DFT results

We ran DD-PBE0 on HSE06 geometries on C_i–S_C in diamond (C) (charge +1, spin 1/2, about C1 symmetry, nucleus: C with 4 C at 1.49 to 1.56 Å, 2.22 Å from the atom with the most spin) and found that its ¹³C isotropic hyperfine parameter a_iso is 33.5 MHz, its dipolar part of the ¹³C hyperfine interaction, (A∥ − A_iso)/2 is 3.52 MHz and its spin density integrated over the atom's Voronoi cell is 0.029 electrons.
When Mn on Si's site in 3C-SiC (space group F-43m) (3C polytype, charge 0, spin 3/2, about Cs symmetry, nucleus: C with 3 Si at 1.87 to 1.89 Å and 1 Mn at 1.97 Å, 1.97 Å from the atom with the most spin, mean of 2 alike) is calculated with DD-PBE0 on HSE06 geometries, the ¹³C isotropic hyperfine parameter a_iso is -17.8 MHz, the dipolar part of the ¹³C hyperfine interaction, (A∥ − A_iso)/2 is -3.50 MHz and the spin density integrated over the atom's Voronoi cell is -0.123 electrons.